Calculated properties

AM05 gives ordered CdSn0.5Si0.5O3 (No. 146) ((10-10)-plane biaxial strain: -3.6%) an effective mass of electrons of 0.22 m0. LAK predicts that Ag4SiCO6 (No. 5) (remark: doubtful: it includes the strain energy of another functional's geometry) has a ΔEf of -1.1 eV/atom. SevenNet-0 (machine-learned potential) predicts that Y2CuS4 (No. 139) has a ΔEf of -1.3 eV/atom. DFT (PBE) predicts that ScSbO4 (No. 65) ([001], [010] shear strain component = +1.8%) has a ΔE vs. the undeformed cell of 0.898 meV per atom and a shear stress of 1.309 GPa. GFN1-xTB (tight binding) gives ordered Sn0.125Si0.875C (No. 6) a lowest optical-branch frequency at the BZ center (negative for an imaginary mode) of 106.4 1/cm. DFT (PBE) predicts that a sheet of CdSe has an average in-plane Young's modulus Y2D of 23.39 N/m. DFT (PBEsol) gives LiSb3O8 (P21/c) (at 3 GPa) a theoretical band gap of 1.3 eV. PW91 predicts that kalininite (ZnCr2S4) has a largest atomic spin magnetic moment of 2.909 μ_B.